DFT results

## uncovered (0001) face of ruthenium, O atom (bonded to H and P; one of 2 alike) of intact adsorbed BuPO3H2, at a coverage of 0.63/nm²
r2SCAN on r2SCAN+rVV10 geometries results
Bader charge of O (ground state): -1.45 e
Bader charge of O (with the core hole, counting its charge): -0.95 e
adsorbate's gain of Bader electrons with the core hole (which overstates the charge transfer): 0.51
range of the initial-state O 1s shifts over the like atoms (highest less lowest): 0.31 eV

## amorphous InGaZnO4 with 6.9 OH per nm², surface O atom (bonded to Ga, and to Hf of the adsorbate; 0.5 Å below the adsorbate-free surface's top heavy atom) beside the adsorbed product of the step O-Hf(NMe2)3* + H2O → O-Hf(NMe2)2(OH)* + HNMe2 (earlier: Hf(NMe2)4 binds at O-H and loses NMe2 as HNMe2), coverage 0.86 per nm²
r2SCAN on r2SCAN+rVV10 geometries results
remark: one small patch, and a learned potential made the glass; the surface is metastable, as it has a lower form; the product may have lower forms
Bader charge of O (ground state): -1.25 e
Bader charge of O (with the core hole, counting its charge): -0.74 e

## uncovered (111) face of copper, O atom (bonded to C and Al) of intact adsorbed Al(OMe)3, at a coverage of 1.14/nm²
r2SCAN on r2SCAN+rVV10 geometries results
Bader charge of O (ground state): -1.38 e
Bader charge of O (with the core hole, counting its charge): -0.79 e
adsorbate's gain of Bader electrons with the core hole (which overstates the charge transfer): 0.47

## cuprite (Cu2O), Zn_Cu-Zn_Cu associate, net charge 0 e
r2SCAN results
Bader charge of O (mean over 4 atoms 2.6 Å from the defect's centre): -1.13 e
Bader charge of Cu (mean over 4 atoms 2.6 Å from the defect's centre): 0.53 e
Bader charge of Cu (mean over 3 atoms 3.4 Å from the defect's centre): 0.55 e
Bader charge of Cu (one atom 3.5 Å from the defect's centre): 0.55 e
Bader charge of Cu (mean over 2 atoms 3.9 Å from the defect's centre): 0.55 e

## zircon (ZrSiO4), P_Si-Vac_Si associate, charge -3, atom: O with 2 Zr at 1.91 to 1.99 Å, 1.8 Å from the defect
r2SCAN results
Bader charge of O (ground state): -1.16 e
change in the Bader charge of O (from the perfect crystal): 0.32 e

## wurtzite BeO [No. 186], Li_Be-H_i associate, net charge 0 e
r2SCAN results
Bader charge of O (one atom 1.7 Å from the defect's centre): -1.68 e
Bader charge of O (one atom 1.8 Å from the defect's centre): -1.54 e
Bader charge of O (mean over 2 atoms 1.9 Å from the defect's centre): -1.68 e
Bader charge of Be (one atom 2.6 Å from the defect's centre): 1.72 e
Bader charge of O (one atom 2.7 Å from the defect's centre): -1.72 e
Bader charge of Be (mean over 3 atoms 2.7 Å from the defect's centre): 1.72 e

## alpha-Al2O3 [R-3c], Ga on Al's site next to interstitial Cu, charge +1, atom: O with 3 Al at 1.85 to 1.98 Å and 1 Ga at 1.87 Å, 1.9 Å from the defect
r2SCAN results
Bader charge of O (ground state): -1.56 e
change in the Bader charge of O (from the perfect crystal): 0.12 e

## HfZrO4 [No. 7], Sc_Hf-Sc_Hf associate, polar o-phase, (001) planes stacked Hf/Zr/Hf/Zr, q = 0
r2SCAN results
Bader charge of O (one atom 0.9 Å from the defect's centre): -0.75 e
Bader charge of O (one atom 1.7 Å from the defect's centre): -0.72 e
Bader charge of O (one atom 2.0 Å from the defect's centre): -1.31 e
Bader charge of O (one atom 2.6 Å from the defect's centre): -1.32 e
Bader charge of O (one atom 2.7 Å from the defect's centre): -1.34 e
Bader charge of Zr (one atom 2.9 Å from the defect's centre): 2.66 e

## (-111)-oriented monoclinic ZrO2 after surface hydroxylation (4.5 × 10¹⁴ OH/cm² in bridging sites), surface O atom (bonded to H and Zr, and to Hf of the adsorbate; donating an H bond to O; 0.9 Å above the adsorbate-free surface's top heavy atom) beside reacted Hf(NEt2)4 (turned into C16H41HfN4 (with H from the slab, on O)), at a coverage of 0.56/nm²
r2SCAN on r2SCAN+rVV10 geometries results
remark: other products may be lower
Bader charge of O (ground state): -1.36 e
Bader charge of O (with the core hole, counting its charge): -0.94 e

## α-cristobalite SiO2(101) surface with 4.9 single silanol groups per nm², surface O atom (bonded to Si, and to V of the adsorbate; 0.4 Å below the adsorbate-free surface's top heavy atom) beside the adsorbed product of the step O-VO(OiPr)2* + H → O-VO(OiPr)(OCMe2)* + H2 (earlier: VO(OiPr)3 binds at O-H and loses OiPr as iPrOH), at a coverage of 0.61/nm²
r2SCAN on r2SCAN+rVV10 geometries results
remark: the product may have lower forms
Bader charge of O (ground state): -1.47 e
Bader charge of O (with the core hole, counting its charge): -0.85 e

## Si(100)(2×1) with 0.5 ML OH and 0.5 ML H paired on each dimer, with OH confined to one side of the row, O atom (in a molecule with no bond to the surface; bonded to S; accepting an H bond from O; one of 2 alike) of intact adsorbed MeSO3H, at a coverage of 0.85/nm²
r2SCAN on r2SCAN+rVV10 geometries results
remark: the surface is metastable, as it has a lower form; at best metastable, as a reacted form is lower
Bader charge of O (ground state): -1.33 e
Bader charge of O (with the core hole, counting its charge): -0.74 e
adsorbate's gain of Bader electrons with the core hole (which overstates the charge transfer): 0.11

## c-In2O3, Mg_In-Mg_In associate, defect charge 0, In site with CN = 6, host d(In–O) = 2.13–2.23 Å
r2SCAN results
Bader charge of O (one atom 5.7 Å from the defect's centre): -1.27 e

## surface-hydroxylated anatase TiO2(001) (4.7 OH_t/nm²), O atom (in HO2; bonded to H and O, and to Ti of the surface; donating an H bond to O) of the adsorbed product of the step OH* + H2O2 → OOH* + H2O, at a coverage of 0.78/nm²
r2SCAN on r2SCAN+rVV10 geometries results
remark: the real surface's full reconstruction is left out; the product may have lower forms
Bader charge of O (ground state): -0.69 e

## bare wurtzite ZnO(10-10) surface, surface O atom (bonded to H and 3 Zn; level with the adsorbate-free surface's top heavy atom) beside reacted HCOOH (split into CHO2 (on Zn) and H (on O)), at a coverage of 0.75/nm²
r2SCAN on r2SCAN+rVV10 geometries results
remark: other products may be lower
Bader charge of O (ground state): -1.30 e
Bader charge of O (with the core hole, counting its charge): -1.00 e

## uncovered (110) face of tungsten, O atom (in C8H10O2Ru; bonded to C, and to W of the surface) of the adsorbed product of the step Ru(dmbd)(CO)3 → Ru(dmbd)(CO)2* + CO* (dmbd = 2,3-dimethylbutadiene), at a coverage of 0.88/nm²
r2SCAN on r2SCAN+rVV10 geometries results
remark: the product may have lower forms
Bader charge of O (ground state): -1.13 e
Bader charge of O (with the core hole, counting its charge): -0.75 e
adsorbate's gain of Bader electrons with the core hole (which overstates the charge transfer): 0.84

## C-type Y2O3, Si_Y-Zr_Y associate, charge -2, on the Y site with 6 O at 2.25 to 2.33 Å and the Y site with 6 O at 2.28 Å, atom: O with 1 Zr at 1.95 Å and 2 Y at 2.19 to 2.35 Å, 2.0 Å from the defect
r2SCAN results
Bader charge of O (ground state): -1.35 e
change in the Bader charge of O (from the perfect crystal): 0.12 e

## MoP [P-6m2], O migration by the interstitial mechanism, at the highest saddle for diffusion in three dimensions, O next to 1 P and 1 Mo
r2SCAN results
Bader charge of O: -1.42 e
Bader volume of O: 8.7 Å³

## monoclinic HfO2 [No. 14], Y_Hf-Vac_O associate, defect charge -1, O site with CN = 3, host d(O–Hf) = 2.04–2.14 Å
r2SCAN results
remark: the vacancy's electrons may be shared out unevenly
Bader charge of O (one atom 2.2 Å from the defect's centre): -1.32 e
Bader charge of O (one atom 2.4 Å from the defect's centre): -1.32 e
Bader charge of O (one atom 2.5 Å from the defect's centre): -1.37 e
Bader charge of O (one atom 2.6 Å from the defect's centre): -1.36 e
Bader charge of Hf (one atom 2.6 Å from the defect's centre): 2.19 e
Bader charge of Hf (one atom 2.8 Å from the defect's centre): 2.01 e

## hexagonal La2O3 [P-3m1], Al on La's site next to F on O's site, charge +1, on the O site with 6 La at 2.73 Å
r2SCAN results
Bader charge of O (mean over 2 atoms 1.8 Å from the defect's centre): -1.52 e
Bader charge of La (mean over 2 atoms 2.9 Å from the defect's centre): 2.12 e
Bader charge of O (one atom 3.2 Å from the defect's centre): -1.52 e
Bader charge of O (one atom 3.3 Å from the defect's centre): -1.49 e
Bader charge of La (mean over 2 atoms 3.3 Å from the defect's centre): 2.11 e
Bader charge of O (one atom 3.4 Å from the defect's centre): -1.36 e

## clean β-Si3N4(0001) surface, O atom (bonded to C; O-C 1.13 Å) of intact adsorbed Mo(CO)6, at a coverage of 0.67/nm²
r2SCAN on r2SCAN+rVV10 geometries results
remark: the surface is metastable, as it has a lower form; at best metastable, as a reacted form is lower; less sure, as electrons probably drifted into a level that the hole pulls down
Bader charge of O (with the core hole, counting its charge): -0.66 e
adsorbate's gain of Bader electrons with the core hole (which overstates the charge transfer): 0.38

## clean cubic TaN(100) in a distorted geometry, O atom (bonded to C, and to Ta of the surface) of intact adsorbed EtCOOH, at a coverage of 0.65/nm²
r2SCAN on r2SCAN+rVV10 geometries results
remark: the thin slab distorts; the surface is metastable, as it has a lower form; at best metastable, as a reacted form is lower
Bader charge of O (ground state): -1.23 e
Bader charge of O (with the core hole, counting its charge): -0.73 e
adsorbate's gain of Bader electrons with the core hole (which overstates the charge transfer): 0.52

## TiN(111), with a full layer of O in the places of the next N, and H on one O in three, surface O atom (bonded to 3 Ti, and to C of the adsorbate; 0.1 Å above the adsorbate-free surface's top heavy atom) beside reacted CF2 (turned into CHF2 (with H from the slab, on O)), coverage 1.08 per nm²
r2SCAN on r2SCAN+rVV10 geometries results
remark: an idealized termination; other products may be lower
Bader charge of O (ground state): -1.32 e
Bader charge of O (with the core hole, counting its charge): -0.78 e

## beta-Ga2O3 [No. 12], Sn_Ga-Zn_Ga associate, defect charge 0, Ga site with CN = 6, host d(Ga–O) = 1.94–2.07 Å
r2SCAN results
Bader charge of O (one atom 1.3 Å from the defect's centre): -1.29 e
Bader charge of O (one atom 1.5 Å from the defect's centre): -1.30 e
Bader charge of O (one atom 2.5 Å from the defect's centre): -1.29 e
Bader charge of O (mean over 3 atoms 2.6 Å from the defect's centre): -1.31 e
Bader charge of Ga (one atom 2.8 Å from the defect's centre): 2.00 e
Bader charge of O (mean over 4 atoms 3.4 Å from the defect's centre): -1.30 e